Calculated properties

At the r2SCAN level, CoNi2Zn [I4/mmm, No. 139] shows an energy of formation of -0.06 eV per atom. According to r²SCAN+rVV10, brookite (titanium dioxide) has a net moment of 0.00 μB per atom. According to r2SCAN, BaMn3S4 [Cmc2_1, No. 36] has a largest atomic moment of 4.16 μB, a magnetisation of 0.00 T and a lead of parallel spins over the best other order of -146.7 meV per magnetic atom. At the r²SCAN+U level, MnTcO3 [R3c, No. 161] shows a density of 6.03 g/cm³ and an energy above competing phases of 15 meV/atom. According to r2SCAN, Rh2PdSi3 [Pnma, No. 62] has a density of 7.79 g/cm³ and a states at Fermi level of 0.22 per eV per atom. According to r²SCAN+rVV10, Ni2Sb2Te5 [P-3m1, No. 164] has a net moment of 0.00 μB per atom. According to r²SCAN+rVV10, Ag2TaNbTe5 [P-1] has a volume of 25.8 Å³ per atom. At the r2SCAN level, Ti2MnFe3 [R-3m, No. 166] shows a shear modulus of 89 GPa and a Young's modulus of 219 GPa. At the r2SCAN level, NiCrO3 [R-3, No. 148] shows a volume of 9.4 Å³ per atom. At the r²SCAN+rVV10 level, KAl2IrO6 [P312, No. 149] (remark: the magnetic order is undecided) shows a net moment of 0.20 μB per atom. At the PBEsol level, the (110) surface of LuCr2Ga4 [I4/mmm] (remark: perhaps lowered by a distortion) shows a surface energy of 1.54 J/m². According to r2SCAN, BaVSe4 [R-3c, No. 167] has a largest atomic moment of 1.26 μB, a magnetisation of 0.00 T and a lead of parallel spins over the best other order of -4 meV per magnetic atom. At the r2SCAN level, PtGaAl [P4/nmm, No. 129] shows a net moment of 0.00 μB per atom. According to HSEsol, Rb2PuCl6 [Fm-3m, No. 225] has a calculated least direct gap of 3.21 eV, a calculated band gap with spin-orbit coupling of 3.37 eV, a density of 3.79 g/cm³ and an energy above competing phases of -25 meV/atom. According to r2SCAN, WMo2N [P-1, No. 2] has a net moment of 0.00 μB per atom. According to r2SCAN, Ti4VGa [P2_1/m, No. 11] has a net moment of 0.00 μB per atom. According to r²SCAN+U, Cu2FeCrO4 [P2/m, No. 10] (remark: the magnetic order is undecided) has a largest atomic moment of 3.99 μB, a magnetisation of 0.26 T and a lead of parallel spins over the best other order of -21.7 meV per magnetic atom. According to r²SCAN+U+rVV10, PbCuO2 [P-3m1, No. 164] has a gain of the lowest order found, collinear or not, over the try's own of 1.7 meV per magnetic atom, a gain of a non-collinear order with the crystal held of 3.4 meV per magnetic atom, an angle between the nearest spins that lie on no one line of 120 °, a gain of a non-collinear order over the lowest collinear one of 1.7 meV per magnetic atom, a gain of a non-coplanar order over the lowest flat or collinear one of 0.0 meV per magnetic atom and a lead of the lowest order, collinear or not, over parallel spins of 33 meV per magnetic atom. At the r2SCAN level, SrInO2(NO2) [P21/c] shows an energy of formation of -1.66 eV per atom. At the AMSET (on r²SCAN's bands) level, PbMg2O4 [Pmma, No. 51] (light: lamp, lifetime: 1, gap: G0W0, bands: semilocal) shows a mobility of electrons in the cell of 179.0 cm²/(V s) and a mobility of holes in the cell of 2.3 cm²/(V s). According to r²SCAN+U, VP2O7 [P2_1, No. 4] (remark: the magnetic order is undecided) has a largest atomic moment of 0.82 μB, a magnetisation of 0.09 T and a lead of parallel spins over the best other order of 0.0 meV per magnetic atom. According to r²SCAN+rVV10, AgInZrTe4 [P4/nmm, No. 129] has a density of 6.65 g/cm³, an energy above competing phases of 216 meV/atom, a cohesive energy of 3.54 eV/atom and a states at Fermi level of 0.37 per eV per atom. According to LDA, Mn3CdN [Pm-3m, No. 221] has a magnetisation with spins free to turn of 0.00 T and a lead of the lowest order, collinear or not, over parallel spins of 82 meV per magnetic atom. According to r2SCAN, Bi2Mn2O7 [Fd-3m] has a largest atomic moment of 2.50 μB, a magnetisation of 0.00 T and a lead of parallel spins over the best other order of -25 meV per magnetic atom.